Calculated properties

Crystal, Space group, Case, measured, Theory, Remark, Result
titanium silicide (Ti5Si3), "P63/mcm, no. 193", "(10-11)-oriented surface, outer planes as cut: Ti2/Si/Ti/TiSi at depths of 0.0/0.6/0.7/1.0 Å", -, RPBE//rev-vdW-DF2, not checked against measurements, E_surf (at mid-range chemical potentials) 2.01 J/m²
free-standing (111) slab of polar orthorhombic (Pca21) ZrO2 with 5 cation layers, -, "polar c axis, F⁻ adsorption on the positive face and H⁺ adsorption on the negative face, 1 of each per 46 Å² surface cell", -, r²SCAN+rVV10, not checked against measurements, "E_surf (mean of both faces, relative to the crystal and free HF at 0 K) 1.08 J/m²; energy above the monoclinic bulk (space group P21/c), with HF referenced to the free molecule at 0 K 344.4 meV per cation; bulk energy of the parent phase with respect to monoclinic P21/c bulk 34.8 meV per cation; HF adsorption energy per pair of charges placed on the faces, relative to the clean slab (negative if exothermic) -2.882 eV"
W(210) slab, "Im-3m, no. 229", "non-reconstructed, misoriented from the (110) plane", W (Im-3m): mean surface energy 2.8 J/m² (solid-vapor surface), RPBE on rescaled PBEsol geometries, not checked against measurements, E_surf 3.55 J/m²
zirconium silicide (ZrSi2), "Cmcm, no. 63", "(131)-oriented surface, outer planes as cut: Si2/ZrSi/Si/Zr at depths of 0.0/0.2/2.1/2.2 Å, axes: 3.7 × 14.8 × 3.7 Å", -, r²SCAN+rVV10//rev-vdW-DF2, not checked against measurements, E_surf (at mid-range chemical potentials) 2.31 J/m²
VSi2, P6222, "(10-12) surface, outer planes as cut: Si2/Si/VSi/V at depths of 0.0/0.4/0.8/1.2 Å", -, optB88-vdW//rev-vdW-DF2, not checked against measurements, E_surf (at mid-range chemical potentials) 1.98 J/m²
free-standing (010) slab of polar orthorhombic (Pca21) HfO2 with 12 cation layers, -, "polar axis: c, adsorbates: none", -, LDA on r²SCAN+rVV10 geometries, not checked against measurements, E_surf (mean of both faces) 2.13 J/m²; excess energy over the monoclinic bulk crystal (space group P21/c) 340.3 meV per cation; bulk energy of the parent phase with respect to monoclinic P21/c bulk 48.6 meV per cation; unsigned vacuum potential jump ΔV_vac between opposite faces 0.00 eV
CoSi, P213, "(201) surface, outer planes as cut: Co/Si/Si/Si at depths of 0.0/0.2/0.4/0.8 Å", -, RPBE//rev-vdW-DF2, not checked against measurements, E_surf (at mid-range chemical potentials) 2.12 J/m²
"free-standing Hf0.5Zr0.5O2 slab (parent phase: antipolar orthorhombic Pbca, orientation: (211), cation layers: 4)", -, "clean slab, Hf and Zr on alternating planes, indexed to a 10.0 × 5.2 × 5.1 Å bulk cell", -, r²SCAN+rVV10, not checked against measurements, E_surf (mean of both faces) 1.56 J/m²; excess energy over the monoclinic bulk crystal (space group P21/c) 569.7 meV per cation; bulk energy of the parent phase with respect to monoclinic P21/c bulk 21.6 meV per cation; unsigned vacuum potential jump ΔV_vac between opposite faces 0.03 eV
"wurtzite GaN (10-10) slab model (space group P63mc, 6 cation layers, no substrate)", -, "(2×1) cell, 2 HCl(ads)/33 Å² on each side", -, r²SCAN+rVV10, not checked against measurements, "E_surf (mean of both faces, relative to the crystal and free HCl at 0 K) -0.86 J/m²; energy relative to bulk wurtzite (P63mc) and isolated HCl at 0 K -147.4 meV per cation; average adsorption energy E_ads per HCl molecule, referenced to the clean slab (negative if favourable) -3.045 eV"
a free-standing (101) film of 6 cation layers cut from rutile (P42/mnm) TiO2, -, "2×1 cell, with 2 × (O replaced by NH) on each face per 50 Å² cell", -, LDA on r²SCAN+rVV10 geometries, not checked against measurements, "E_surf (mean of both faces, relative to the crystal and free NH3 and H2O at 0 K) 1.57 J/m²; E_sub per O replaced by NH (referenced to the clean slab, NH3 consumed, H2O formed, negative if favored) 0.327 eV"
RuSi, Pm-3m, "(210) surface, outer planes as cut: Ru/Si/Ru/Si at depths of 0.0/0.7/1.3/2.0 Å", -, r²SCAN+rVV10//rev-vdW-DF2, not checked against measurements, E_surf (at mid-range chemical potentials) 2.73 J/m²
"wurtzite ZnO (10-10) slab model (space group P63mc, 6 cation layers, no substrate)", -, "2×1 cell, with 1 × (3 O replaced by 2 N) on each face per 34 Å² cell", -, r²SCAN+rVV10, not checked against measurements, "E_surf (mean of both faces, relative to the crystal and free NH3 and H2O at 0 K) 3.39 J/m²; energy relative to the bulk wurtzite (P63mc) phase and free NH3 and H2O at 0 K 593.2 meV per cation; substitution energy relative to the bare film per 3 O replaced with 2 N, with NH3 as reactant and H2O as product (negative if favourable) 4.408 eV; unsigned vacuum potential jump ΔV_vac between opposite faces 0.01 eV; ionisation potential shift relative to the clean slab (measured from the bulk valence band maximum, averaged over the two faces) -0.58 eV"
free-standing (10-11) film of 6 cation layers cut from hexagonal (P-3m1) La2O3, -, "pristine surface, indexed using lattice parameters 3.9, 3.9 and 6.1 Å", -, one-shot HSE06 on r²SCAN+rVV10 orbitals and geometries, not checked against measurements, E_surf (mean of both faces) 1.20 J/m²; energy relative to the bulk hexagonal (P-3m1) phase 341.7 meV per cation
scandium silicide (ScSi), "Cmcm, no. 63", "(131)-oriented surface, outer planes as cut: Sc/Sc/Si2/Sc at depths of 0.0/1.4/1.7/2.1 Å, axes: 4.0 × 9.9 × 3.7 Å", -, optB88-vdW//rev-vdW-DF2, not checked against measurements, E_surf (at mid-range chemical potentials) 2.06 J/m²
intermetallic Ni2Al3(10-12) slab, "P-3m1, no. 164", "outer planes as cut: AlNi/AlNi/Al/AlNi at depths of 0.0/0.5/1.3/2.0 Å, axes: 4.0 × 4.0 × 4.9 Å", -, optB88-vdW//rev-vdW-DF2, not checked against measurements, E_surf (at mid-range chemical potentials) 2.49 J/m²
unsupported 6-cation-layer slab model of the rutile (P42/mnm) SnO2 (101) surface, -, uncovered surfaces, -, r²SCAN+rVV10, not checked against measurements, E_surf (mean of both faces) 1.93 J/m²; energy with the rutile-structured bulk (P42/mnm) taken as zero 546.3 meV per cation; unsigned vacuum potential jump ΔV_vac between opposite faces 0.00 eV